Simulation summary

Within PET-MAD-S 1.6 (machine-learned potential), the (10-10) W2AlN surface (space group #194) (7.4 Å film) is found to have a surface energy γ of 3.1 J/m2. In experiments on SiO2 (phase not stated), the mean surface energy is 0.307 J/m² (silica). The (110) surface of stishovite (SiO2) (space group P42/mnm) (8.9 Å film) was studied in PBE+D3 (remark: doubtful: it includes the strain energy of another functional's geometry), where its surface energy γ equals 1.7 J/m2.